Q: What does PET-OMat-S (machine-learned potential) give for Al5BHf3 [No. 155]?
A: The isotropic shear modulus μ (Hill approximation) is 57.86 GPa, the isotropic Young's modulus in the Voigt–Reuss–Hill (VRH) scheme is 149.1 GPa, the highest zone-center phonon frequency of the computed cell is 455.2 cm^-1, the Poisson's ratio from the Hill-averaged bulk and shear moduli is 0.288, the polycrystalline longitudinal sound velocity is 5.053 km s⁻¹ and the vt (polycrystal) is 2.756 km s⁻¹.

Task: estimate the PET-OMat-S (machine-learned potential) result for InGaNBi [Pmn21].
Answer: isotropic shear modulus μ (Hill approximation) 21.63 GPa, isotropic Young's modulus in the Voigt–Reuss–Hill (VRH) scheme 57.58 GPa, Poisson's ratio from the Hill-averaged bulk and shear moduli 0.331, polycrystalline longitudinal sound velocity 3.417 km s⁻¹, vt (polycrystal) 1.718 km s⁻¹ and elastic Debye temperature θD 201.5 K

Q: What does DFT-PBEsol give for CaCoS2O8 [C2/m]?
A: The isotropic shear modulus μ (Hill approximation) is 33.87 GPa, the isotropic Young's modulus in the Voigt–Reuss–Hill (VRH) scheme is 86.04 GPa, the largest on-site spin moment is 2.543 μ_B, the Poisson's ratio from the Hill-averaged bulk and shear moduli is 0.270, the polycrystalline longitudinal sound velocity is 5.718 km s⁻¹ and the vt (polycrystal) is 3.209 km s⁻¹.

Q: What does hybrid DFT (HSE06) give for Ba2La2O2Se3 [C2/m]?
A: The isotropic shear modulus μ (Hill approximation) is 21.19 GPa, the isotropic Young's modulus in the Voigt–Reuss–Hill (VRH) scheme is 54.44 GPa, the highest zone-center phonon frequency of the computed cell is 529.9 cm^-1, the Poisson's ratio from the Hill-averaged bulk and shear moduli is 0.284, the polycrystalline longitudinal sound velocity is 3.603 km s⁻¹ and the vt (polycrystal) is 1.978 km s⁻¹.

Q: What does MACE-MPA-0 (machine-learned potential) give for NbPd8Pt2Ta [No. 12]?
A: The isotropic shear modulus μ (Hill approximation) is 79.84 GPa, the isotropic Young's modulus in the Voigt–Reuss–Hill (VRH) scheme is 210.6 GPa, the highest zone-center phonon frequency of the computed cell is 204.4 cm^-1, the alloy formation enthalpy from the Cmmm parent compounds NbPtPd4 and TaPtPd4 is 0.045 meV atom⁻¹, the Poisson's ratio from the Hill-averaged bulk and shear moduli is 0.319 and the polycrystalline longitudinal sound velocity is 4.739 km s⁻¹.

Task: estimate the PET-OMat-S (machine-learned potential) result for Cu3AgGe2Se2Te4 [P1].
Answer: isotropic shear modulus μ (Hill approximation) 15.14 GPa, isotropic Young's modulus in the Voigt–Reuss–Hill (VRH) scheme 41.12 GPa, highest zone-center phonon frequency of the computed cell 217.7 cm^-1, alloy formation enthalpy from the Cmc21 parent compounds Ag2GeSeTe2 and Cu2GeSeTe2 3.523 meV atom⁻¹, Poisson's ratio from the Hill-averaged bulk and shear moduli 0.358 and polycrystalline longitudinal sound velocity 3.457 km s⁻¹

Q: What does PET-MAD-S 1.6 (machine-learned potential) give for Bi3PdZr2 [No. 115]?
A: The isotropic shear modulus μ (Hill approximation) is 28.96 GPa, the isotropic Young's modulus in the Voigt–Reuss–Hill (VRH) scheme is 77.86 GPa, the elastic stiffness constant C11 is 118.4 GPa, the elastic stiffness constant C12 is 84.60 GPa, the elastic stiffness constant C13 is 52.51 GPa and the elastic stiffness constant C33 is 134.1 GPa.

Task: estimate the DFT-PBEsol result for Al3As2BSb2 [No. 38].
Answer: isotropic shear modulus μ (Hill approximation) 36.15 GPa, isotropic Young's modulus in the Voigt–Reuss–Hill (VRH) scheme 92.02 GPa, highest zone-center phonon frequency of the computed cell 537.6 cm^-1, alloy formation enthalpy from the Amm2 parent compounds Al3BSb4 and Al3BAs4 38.97 meV atom⁻¹, Poisson's ratio from the Hill-averaged bulk and shear moduli 0.273 and hardness (Vickers, empirical estimate) 5.459 GPa

Task: estimate the DFT-PBEsol result for Zn3S2Te [I-4m2].
Answer: isotropic shear modulus μ (Hill approximation) 29.16 GPa, isotropic Young's modulus in the Voigt–Reuss–Hill (VRH) scheme 76.38 GPa, elastic stiffness constant C11 116.8 GPa, elastic stiffness constant C12 32.01 GPa and elastic stiffness constant C13 54.28 GPa

Q: What does MACE-MPA-0 (machine-learned potential) give for Ti6PdSb [Pm-3]?
A: The isotropic shear modulus μ (Hill approximation) is 53.65 GPa, the isotropic Young's modulus in the Voigt–Reuss–Hill (VRH) scheme is 143.7 GPa, the elastic stiffness constant C11 is 227.9 GPa, the elastic stiffness constant C12 is 108.7 GPa, the elastic stiffness constant C44 is 50.02 GPa and the Poisson's ratio from the Hill-averaged bulk and shear moduli is 0.339.

Q: What does MACE-MPA-0 (machine-learned potential) give for CdZrSeO6 [P312]?
A: The isotropic shear modulus μ (Hill approximation) is 31.88 GPa, the isotropic Young's modulus in the Voigt–Reuss–Hill (VRH) scheme is 85.93 GPa, the elastic stiffness constant C11 is 196.4 GPa, the elastic stiffness constant C12 is 107.2 GPa, the elastic stiffness constant C13 is 49.53 GPa and the elastic stiffness constant C33 is 107.8 GPa.

Q: What does PET-MAD-S 1.6+D3(BJ) (machine-learned potential) give for CsF5K4 [No. 12]?
A: The isotropic shear modulus μ (Hill approximation) is 15.37 GPa, the isotropic Young's modulus in the Voigt–Reuss–Hill (VRH) scheme is 40.02 GPa, the highest zone-center phonon frequency of the computed cell is 272.3 cm^-1, the Poisson's ratio from the Hill-averaged bulk and shear moduli is 0.301, the polycrystalline longitudinal sound velocity is 4.121 km s⁻¹ and the vt (polycrystal) is 2.197 km s⁻¹.

Task: estimate the PET-MAD-S 1.6 (machine-learned potential) result for Mo5Ta3 [No. 99].
Answer: isotropic shear modulus μ (Hill approximation) 90.98 GPa, isotropic Young's modulus in the Voigt–Reuss–Hill (VRH) scheme 232.8 GPa, elastic stiffness constant C11 310.9 GPa, elastic stiffness constant C12 111.3 GPa, elastic stiffness constant C13 109.2 GPa and elastic stiffness constant C33 300.7 GPa

Task: estimate the EAM (force field) result for TiCuAl4 [P3m1].
Answer: isotropic shear modulus μ (Hill approximation) 29.01 GPa, isotropic Young's modulus in the Voigt–Reuss–Hill (VRH) scheme 77.40 GPa, elastic stiffness constant C11 129.8 GPa, elastic stiffness constant C12 65.55 GPa, elastic stiffness constant C13 51.03 GPa and elastic stiffness constant C33 110.5 GPa

Task: estimate the DFT-PBEsol result for GaO6PSr2 [No. 225].
Answer: isotropic shear modulus μ (Hill approximation) 122.0 GPa, isotropic Young's modulus in the Voigt–Reuss–Hill (VRH) scheme 301.1 GPa, Poisson's ratio from the Hill-averaged bulk and shear moduli 0.234, polycrystalline longitudinal sound velocity 7.673 km s⁻¹ and vt (polycrystal) 4.519 km s⁻¹

Task: estimate the PET-MAD-S 1.6 (machine-learned potential) result for Br4GaHgSnTl [No. 8].
Answer: isotropic shear modulus μ (Hill approximation) 7.41 GPa, isotropic Young's modulus in the Voigt–Reuss–Hill (VRH) scheme 18.85 GPa, Poisson's ratio from the Hill-averaged bulk and shear moduli 0.272, polycrystalline longitudinal sound velocity 2.016 km s⁻¹, vt (polycrystal) 1.129 km s⁻¹ and elastic Debye temperature θD 117.1 K